When gallium vanadate (space group Cmmm) is calculated with DFT (PBE), the formation energy is -1.99 eV/atom.
We ran DFT-LDA on ordered AlSe0.5S0.5 (space group P2_1/m) and found that its formation energy is -0.79 eV/atom.
When Zr2YKO6 (space group Amm2) is calculated with LAK, the formation energy is -3.49 eV/atom.
We ran r2SCAN meta-GGA on WZrS2 (space group Pmm2) (remark: doubtful: it includes the strain energy of another functional's geometry) and found that its formation energy is -0.88 eV/atom.